Computed values

O vacancy near the SiO2/Si0.75Ge0.25(110) interface, with Si0.75Ge0.25 strained to Si, layer: amorphous SiO2, distance from interface 1: 2.4 Å, bonded atoms: 2 Si; DFT-r2SCAN (remark: one site in one model; one charge is only metastable; the same calculation in HSE06 missed its lab check); transition level above valence band of Si0.75Ge0.25 (+1/0) -2.82 eV
Co on Si's site near the interface of pseudomorphic Si0.75Ge0.25 on Si(001), distance from interface 1 into Si0.75Ge0.25 = 2.1 Å, 4 bonds to Si; DFT-r2SCAN (remark: one site in one model; one charge is only metastable; not converged with the cell's size); transition level above valence band of Si0.75Ge0.25 (+1/0) -0.08 eV
germanium interstitial (Ge_i) in the vicinity of the interface between HfO2/SiO2 and Si0.75Ge0.25(001) coherently strained to silicon, 1.4 Å into the amorphous SiO2 from interface 4, the lower (001) face of Si0.75Ge0.25 against SiO2, bonded to 3 O at charge +2, bonded to 1 H + 1 O + 2 Si at charge 0; DFT-HSE06 (remark: one site in one model; one charge is only metastable; the defect moves or rebonds away from this site; not converged with the cell's size; its depth differs with its charge; this method missed its lab check); transition level above valence band of Si0.75Ge0.25 (+1/0) -1.98 eV; transition level below conduction band of Si0.75Ge0.25 (+1/0) 2.89 eV; transition level above valence band of amorphous HfO2 (+1/0) 1.53 eV; transition level below conduction band of amorphous HfO2 (+1/0) 4.03 eV; transition level above valence band of amorphous SiO2 (+1/0) 2.11 eV; transition level below conduction band of amorphous SiO2 (+1/0) 5.36 eV